DFT results

We ran r2SCAN on IrAuSn4 (P4/mmm) and found that its hyperbolic bandwidth is 0.00 eV and its ⟨ε2^inter⟩ (800–2500 nm) is 35.
When Ca4In2Sn5 (P2/m) is calculated with r2SCAN, the hyperbolic bandwidth is 0.00 eV and the ⟨ε2^inter⟩ (800–2500 nm) is 51.
When intermetallic YMg2 (Pnma) is calculated with r2SCAN, the hyperbolic bandwidth is 0.00 eV and the ⟨ε2^inter⟩ (800–2500 nm) is 35.
When intermetallic HfZr2Rh (Cmcm) is calculated with r2SCAN, the hyperbolic bandwidth is 0.00 eV and the ⟨ε2^inter⟩ (800–2500 nm) is 50.
We ran r2SCAN on titanium silver boride (TiAgB) (R-3m) and found that its hyperbolic bandwidth is 0.00 eV and its ⟨ε2^inter⟩ (800–2500 nm) is 50.
We ran r2SCAN on intermetallic La2YCu2Ga2 (R-3m) and found that its hyperbolic bandwidth is 0.00 eV and its ⟨ε2^inter⟩ (800–2500 nm) is 43.
When intermetallic SrPd4GaSn2 (R-3m) is calculated with r2SCAN, the hyperbolic bandwidth is 0.00 eV and the ⟨ε2^inter⟩ (800–2500 nm) is 18.
We ran r2SCAN on intermetallic Ca2NiPt4Sn3 (P-4m2) and found that its hyperbolic bandwidth is 0.00 eV and its ⟨ε2^inter⟩ (800–2500 nm) is 38.
When intermetallic Sc2Mg2Tc (I4/mmm) is calculated with r2SCAN, the hyperbolic bandwidth is 0.00 eV and the ⟨ε2^inter⟩ (800–2500 nm) is 38.
We ran r2SCAN on YPt2Zn (R-3m) and found that its hyperbolic bandwidth is 0.00 eV and its ⟨ε2^inter⟩ (800–2500 nm) is 44.
When intermetallic Ca2PtAl3 (P63/mmc) is calculated with r2SCAN, the hyperbolic bandwidth is 0.00 eV and the ⟨ε2^inter⟩ (800–2500 nm) is 24.
We ran r2SCAN on intermetallic ScMgAu2Zn2 (P-3m1) and found that its hyperbolic bandwidth is 0.00 eV and its ⟨ε2^inter⟩ (800–2500 nm) is 28.
We ran r2SCAN on intermetallic SrMg6Zn6 (Immm) and found that its hyperbolic bandwidth is 0.00 eV and its ⟨ε2^inter⟩ (800–2500 nm) is 62.
When intermetallic Mg3In4 (I4/mmm) is calculated with r2SCAN, the hyperbolic bandwidth is 0.00 eV and the ⟨ε2^inter⟩ (800–2500 nm) is 67.
We ran r2SCAN on Al1 C2 Sb1 Sc4 (P-6m2) and found that its hyperbolic bandwidth is 0.31 eV and its ⟨ε2^inter⟩ (800–2500 nm) is 23.
When intermetallic Ba3Ag4Al2 (C2/m) is calculated with r2SCAN, the hyperbolic bandwidth is 0.00 eV and the ⟨ε2^inter⟩ (800–2500 nm) is 36.
We ran r2SCAN on AlB2-type ThNi2 and found that its hyperbolic bandwidth is 0.00 eV and its ⟨ε2^inter⟩ (800–2500 nm) is 36.
When calcium nickel platinum silicide (Ca2Ni3PtSi4) (P-4m2) is calculated with r2SCAN, the hyperbolic bandwidth is 0.00 eV and the ⟨ε2^inter⟩ (800–2500 nm) is 41.
We ran r2SCAN on Nb3Rh2Au (P4/mmm) and found that its hyperbolic bandwidth is 0.00 eV and its ⟨ε2^inter⟩ (800–2500 nm) is 51.
We ran r2SCAN on intermetallic CaNiCu (Cm) and found that its hyperbolic bandwidth is 0.00 eV and its ⟨ε2^inter⟩ (800–2500 nm) is 30.
We ran r2SCAN on intermetallic Ba2Ag3InAl4 (P-4m2) and found that its hyperbolic bandwidth is 0.00 eV and its ⟨ε2^inter⟩ (800–2500 nm) is 33.
We ran r2SCAN on intermetallic PdCuIn4 (I422) and found that its hyperbolic bandwidth is 0.00 eV and its ⟨ε2^inter⟩ (800–2500 nm) is 39.
We ran r2SCAN on intermetallic Ti2Nb5Ru (Pbam) and found that its hyperbolic bandwidth is 0.00 eV and its ⟨ε2^inter⟩ (800–2500 nm) is 50.
We ran r2SCAN on intermetallic LaMgGa4 (P6/mmm) and found that its hyperbolic bandwidth is 0.00 eV and its ⟨ε2^inter⟩ (800–2500 nm) is 63.